Calculated properties

CdS3Zn2 (Cc, No. 9)
functional: r2SCAN+rVV10
volumetric mass density: 4.46 g/cm^3
energy relative to competing phases: 9 meV per atom
E_coh: 3.21 eV atom⁻¹

MnO3Rb3 (P2_1/c, No. 14)
functional: r²SCAN
volumetric mass density: 4.22 g/cm^3
energy relative to competing phases: -16 meV per atom
E_coh: 3.66 eV atom⁻¹

potassium strontium vanadate (Pnma, No. 62)
functional: r²SCAN
volumetric mass density: 3.72 g/cm^3
energy relative to competing phases: -41 meV per atom
E_coh: 5.55 eV atom⁻¹

Ba3Ti2O7 (Fmm2)
functional: r²SCAN
volumetric mass density: 5.95 g/cm^3
energy relative to competing phases: 6 meV per atom
E_coh: 6.27 eV atom⁻¹

Lu2SiO5 (P21/c)
functional: r²SCAN
volumetric mass density: 7.83 g/cm^3
energy relative to competing phases: 18 meV per atom
E_coh: 7.04 eV atom⁻¹
measured: Lu2SiO5 (C2/c): density 7.4 g/cm³

CaO8SrW2 (I-4, No. 82)
functional: r²SCAN
volumetric mass density: 6.23 g/cm^3
energy relative to competing phases: 8 meV per atom
E_coh: 6.42 eV atom⁻¹

MnPt6Zr (P4/mmm, No. 123)
functional: r²SCAN
volumetric mass density: 17.47 g/cm^3
energy relative to competing phases: -5 meV per atom
E_coh: 6.20 eV atom⁻¹
density of states at the Fermi level: 0.68 per eV per atom

CaFeO2 (R-3m, No. 166)
functional: r2SCAN+U
volumetric mass density: 4.52 g/cm^3
energy relative to competing phases: 49 meV per atom

Ga3K (I-4m2, No. 119)
functional: r²SCAN
volumetric mass density: 4.34 g/cm^3
E_coh: 2.57 eV atom⁻¹

Ac6O12Os (R-3, No. 148)
functional: r²SCAN
volumetric mass density: 8.66 g/cm^3
energy relative to competing phases: 12 meV per atom
E_coh: 6.47 eV atom⁻¹

Ag6Sn5Sr3 (Immm, No. 71)
functional: r2SCAN+rVV10
volumetric mass density: 7.40 g/cm^3
energy relative to competing phases: 7 meV per atom
E_coh: 3.41 eV atom⁻¹
density of states at the Fermi level: 0.43 per eV per atom

NiGeO3 (R-3)
functional: r²SCAN
volumetric mass density: 6.21 g/cm^3
energy relative to competing phases: 28 meV per atom
E_coh: 4.98 eV atom⁻¹

C3HfTa2 (P-3m1, No. 164)
functional: r²SCAN
volumetric mass density: 13.84 g/cm^3
energy relative to competing phases: -2 meV per atom
density of states at the Fermi level: 0.24 per eV per atom

Br3SbZn3 (Pm, No. 6)
functional: rev-vdW-DF2
volumetric mass density: 4.34 g/cm^3
energy relative to competing phases: 41 meV per atom

apatite-type calcium arsenate fluoride
functional: r²SCAN
volumetric mass density: 3.72 g/cm^3
energy relative to competing phases: -26 meV per atom
E_coh: 5.22 eV atom⁻¹
measured: density 3.52 g/cm³ (svabite, natural mineral, specific gravity)

Pt12SmTh3 (P4/mmm, No. 123)
functional: r²SCAN
volumetric mass density: 17.92 g/cm^3
energy relative to competing phases: -13 meV per atom
density of states at the Fermi level: 0.08 per eV per atom

Ge3Ta5 (I4/mcm, No. 140)
functional: r²SCAN
volumetric mass density: 14.15 g/cm^3
energy relative to competing phases: 21 meV per atom
E_coh: 6.82 eV atom⁻¹
density of states at the Fermi level: 0.41 per eV per atom

CaSe8V4 (F-43m, No. 216)
functional: r²SCAN
volumetric mass density: 4.87 g/cm^3
energy relative to competing phases: 137 meV per atom
E_coh: 4.16 eV atom⁻¹

chalcopyrite silver indium telluride
functional: r2SCAN+rVV10
volumetric mass density: 5.92 g/cm^3
energy relative to competing phases: -23 meV per atom
E_coh: 3.01 eV atom⁻¹
measured: density 6.12 g/cm³ (chalcopyrite, X-ray), cohesive energy 2.68 eV per atom (heat of atomization)

LaNiO4 (P-1, No. 2)
functional: r2SCAN+U
volumetric mass density: 5.62 g/cm^3
energy relative to competing phases: 169 meV per atom

RuPSe (P21/c)
functional: r²SCAN
volumetric mass density: 7.12 g/cm^3
energy relative to competing phases: 157 meV per atom
E_coh: 4.61 eV atom⁻¹
measured: density 7.14 g/cm³ (arsenopyrite type, 298 K, X-ray density)

BiNbTi2 (P4_2/mmc, No. 131)
functional: GGA-PBEsol
volumetric mass density: 9.04 g/cm^3
energy relative to competing phases: 71 meV per atom
density of states at the Fermi level: 1.71 per eV per atom

CuFeO6Pb2Sr2 (Pnc2, No. 30)
functional: r2SCAN+U
volumetric mass density: 7.17 g/cm^3
energy relative to competing phases: 5 meV per atom

Be2Ir3Pr (P6/mmm, No. 191)
functional: r²SCAN
volumetric mass density: 13.63 g/cm^3
energy relative to competing phases: -1 meV per atom
density of states at the Fermi level: 0.52 per eV per atom

HfTi4N (C2/c)
functional: GGA-PBEsol
volumetric mass density: 6.91 g/cm^3
energy relative to competing phases: 45 meV per atom
density of states at the Fermi level: 0.75 per eV per atom

Bi5ISr8 (I-4, No. 82)
functional: r2SCAN+rVV10
volumetric mass density: 5.98 g/cm^3
energy relative to competing phases: -31 meV per atom
E_coh: 3.38 eV atom⁻¹

Sr3Pd2P3 (Cmcm)
functional: r²SCAN
volumetric mass density: 5.19 g/cm^3
energy relative to competing phases: 34 meV per atom
E_coh: 4.08 eV atom⁻¹
density of states at the Fermi level: 0.31 per eV per atom

La3As2Se (Immm)
functional: r2SCAN+rVV10
volumetric mass density: 6.17 g/cm^3
energy relative to competing phases: -6 meV per atom
E_coh: 5.62 eV atom⁻¹
density of states at the Fermi level: 0.31 per eV per atom

O2Y2Zn (I4/mmm, No. 139)
functional: r²SCAN
volumetric mass density: 5.06 g/cm^3
energy relative to competing phases: 153 meV per atom
E_coh: 5.65 eV atom⁻¹
density of states at the Fermi level: 0.21 per eV per atom

Sr3SiO (Pnma)
functional: r²SCAN
volumetric mass density: 3.97 g/cm^3
energy relative to competing phases: -19 meV per atom
E_coh: 4.07 eV atom⁻¹

MnO6SrTe (P312, No. 149)
functional: r²SCAN
volumetric mass density: 5.02 g/cm^3
energy relative to competing phases: -68 meV per atom
E_coh: 4.75 eV atom⁻¹

NdBi2O4Cl (P4/mmm)
functional: r²SCAN
volumetric mass density: 7.84 g/cm^3
energy relative to competing phases: -60 meV per atom